Calculated properties

## LaLuAl2O6 (I-42m), +3.6% uniaxial strain along [001], other dimensions held
DFT-PBE results
remark: doubtful
energy relative to the unstrained structure: 14.03 meV atom⁻¹

## In2GaP3 (I-4m2)
DFT-PBEsol results
remark: without LO-TO splitting
highest optical phonon frequency at Γ: 342 cm⁻¹

## GaAlO3 (R3c)
DFT-PBE results
ρ: 5.121 g cm⁻³
average nearest-neighbor distance: 1.901 Å

## PbSeO3, sheet, -0.75% biaxial strain in its plane
PBE0@PBE results
electron affinity: 1.49 eV

## Li2TaPO6 (P4/m)
DFT-PBE results
CBM effective mass: 0.51 m_e

## NbW2PdSi5 (Cm)
DFT-PBEsol results
D(E) averaged from about 0.2 eV below to about 0.2 eV above E_F: 0.430 states/eV per atom

## NaBiTi2O6 (P4mm)
DFT (LDA) results
remark: doubtful
hole effective mass (harmonic mean over directions): 1.560 m_e

## cubic barium metastannate (Pm-3m)
PET-OMat-S (machine-learned potential) results
remark: without LO-TO splitting
highest optical phonon frequency at Γ: 567 cm⁻¹
measured: highest zone-centre phonon 723 cm⁻¹ (cubic perovskite, single crystal, LO3 mode, flux-grown, far-IR spectroscopy)

## CaPbTe2 (P4/mmm), +1.6% biaxial strain in the (001) plane
DFT (LDA) results
volume: 32.3 A^3/atom

## W4Mo2Ir3Ag3 (Pm), -3% biaxial strain in the (001) plane, other dimensions held
DFT-PBEsol results
D(E) averaged from about 0.4 eV below to about 0.4 eV above E_F: 0.585 states/eV per atom
energy relative to the unstrained structure: 63.77 meV atom⁻¹
mean in-plane stress (negative in compression): -24.03 GPa

## Au2ZnSnO4 (P-3m1)
DFT-PBE results
volume: 14.8 A^3/atom

## AgHP2O6 (R32)
DFT-PBEsol results
ρ: 5.567 g cm⁻³
average nearest-neighbor distance: 1.768 Å
a: 4.745 Å
unit-cell parameter c: 12.24 Å
average of the 3 shortest interatomic distances from the Ag site: 2.083 Å